compound  symmetry  system  functional  remark  result
Na2TeI6  R-3  -  LDA  doubtful  CBM effective mass 2.00 mₑ
(010)-oriented CoPTe surface  P2₁/c, no. 14  d_slab = 14.4 Å  r2SCAN+rVV10  -  surface energy per unit area 1.33 J/m^2
Cu₈O₇  I4̄m2, no. 119  neutral V_Cu (3-fold site), 30 atoms/cell  LDA  -  near-Fermi-level density of states (DOS, window half-width ≈ 0.4 eV) 0.606 states/eV per atom; cell spin magnetic moment 0.014 μ_B; largest local spin magnetic moment μ_spin 0.002 μ_B
(100)-oriented Zn₃Cd₃S₄Se₂ surface  C2, no. 5  d_slab = 6.0 Å  Stillinger-Weber (force field)  -  surface energy per unit area 0.93 J/m^2
InZn₃Au₄  P4/mmm, no. 123  neutral V_Zn (site 2 of 3), 32 atoms/cell  MS-B86bl  -  near-Fermi-level density of states (DOS, window half-width ≈ 0.4 eV) 0.272 states/eV per atom
V₂NbZrGe₂  P4mm, no. 99  Hf_Nb, 1 out of 4  r2SCAN  -  substitutional energy -0.49 eV
Zn₃HgSe₄  P3m1, no. 156  -  HSE06  -  computed energy gap 1.18 eV
Ag₃TeSe₃Br  R3m, no. 160  As_Se, 1 out of 12  PBEsol  doubtful: the moment doesn't fit the electron count, so bands are partly filled on this k-mesh  cell spin magnetic moment 0.751 μ_B; largest local spin magnetic moment μ_spin 0.208 μ_B
2H-barium nickel trioxide  -  Pd_Ni, 1 out of 6  r2SCAN  -  unit-cell edge length a 5.657 Å; c 4.869 Å; average distance from the dopant site to its 6 nearest neighbors 2.004 Å; per-atom volume change ΔV/V_0 2.088 %
SnPb₃S₃Se  R3m, no. 160  -  PBEsol  without LO-TO splitting  maximum zone-center phonon frequency (no LO-TO splitting) 228 1/cm
SnInMg₂Sr  I4mm, no. 107  La_Sr, 1 out of 9  PBEsol  -  near-Fermi-level density of states (DOS, window half-width ≈ 0.4 eV) 0.331 states/eV per atom
Mo₃WSSe₇  P3m1, no. 156  -  r2SCAN+rVV10  -  unit-cell edge length a 3.287 Å; c 26.05 Å
(010)-oriented Ba₃SiI₂ surface  Fddd, no. 70  d_slab = 10.4 Å  HSE06  -  computed energy gap 0.83 eV
(001)-oriented Ca₈PN₄ surface  F4̄3m, no. 216  d_slab = 5.2 Å  PBEsol  -  near-Fermi-level density of states (DOS, window half-width ≈ 0.2 eV) 0.222 states/eV per atom
YAuSi  P63/mmc  -  r2SCAN+SOC  -  near-Fermi-level density of states (DOS, window half-width ≈ 0.4 eV) 0.401 states/eV per atom
Ga₄PtRu₃  R3̄m, no. 166  neutral V_Pt, 32-atom simulation cell, with respect to the elemental phases  PBEsol  -  ΔE_f 2.11 eV
(001)-oriented Pd₂Mg₄Ca surface  P4₂/mnm, no. 136  d_slab = 8.8 Å  r2SCAN  -  surface energy per unit area 0.97 J/m^2
WV₂  P6₃/mmc, no. 194  neutral v_V (site 2 of 2), in the vanadium-rich limit, using a cell of 36 atoms  r2SCAN+D3(BJ)  -  ΔE_f 2.79 eV
Si₅C  P3̄m1, no. 164  neutral V_C, 36 atoms/cell  GFN1-xTB (tight binding)  -  near-Fermi-level density of states (DOS, window half-width ≈ 0.4 eV) 0.207 states/eV per atom
(100)-oriented Ru₂SrGe₂ surface  I4/mmm, no. 139  d_slab = 4.3 Å  PET-OMat-S (machine-learned potential)  -  surface energy per unit area 1.43 J/m^2
(010)-oriented InZnNO surface  Pmc2₁, no. 26  d_slab = 5.8 Å  GW (G0W0 from r2SCAN)  doubtful: the cells may differ in a second way, such as a distortion that only some of them made, so their differences needn't come from the stated change  computed minimum vertical band gap 2.422 eV
Mo₇Nb  R3̄m, no. 166  neutral V_Nb, in the molybdenum-rich limit, using a cell of 32 atoms  r2SCAN+SOC  doubtful: it includes the strain energy of another functional's geometry  ΔE_f 3.25 eV
Ni₃Ti₂Sc  P4/mmm, no. 123  -  r2SCAN  -  unit-cell edge length a 3.042 Å; c 9.236 Å; crystal density 6.155 g/cc; avg. NN distance r_NN 2.570 Å; avg. distance from Sc to its 14 NNs 2.951 Å
Pd₂La₃Si₂N₃  I4/mmm, no. 139  Ga_Si, 1 out of 10  PBEsol  -  substitutional energy 0.93 eV
Cu3PS4  Pmn21  Se substituting for S (site 1 of 3), 1 in 16  PBEsol  -  substitutional energy 0.50 eV
PdPt3Te8  R-3  -  LDA  -  ν_VRH 0.357; aggregate compressional wave velocity V_P 3.913 km s⁻¹; transverse acoustic velocity v_T in polycrystalline form 1.847 km s⁻¹; Debye temperature Θ_D from the average sound velocity 216.6 K
SrAu3Sn2  P-1  neutral Sn vacancy (7-fold site), 24-atom cell  PBEsol  -  near-Fermi-level density of states (DOS, window half-width ≈ 0.4 eV) 0.353 states/eV per atom
CoRuSc₆  I4/mmm, no. 139  neutral V_Sc (4-fold site), 32 atoms/cell  vdW-DF2  doubtful  cell spin magnetic moment 0.025 μ_B
MnFe2Ga  Immm  (010) surface, 10.0 Å film  HSE06  doubtful: it includes the strain energy of another functional's geometry  surface energy per unit area 1.41 J/m^2
GaY₃Se₄S₂  P1, no. 1  -  PBEsol  doubtful  CBM effective mass 0.75 mₑ
Ga6Al2P7Sb  P1  Mg substituting for Al (next to 2 P and 2 Sb), 1 in 4  PET-OMat-S (machine-learned potential)  -  substitutional energy 0.38 eV
Be₂SeTe  I4̄2d, no. 122  I_Te, 1 out of 16  HSE06  -  computed max. energy gap near E_F 2.777 eV; computed occupied-unoccupied gap 0.000 eV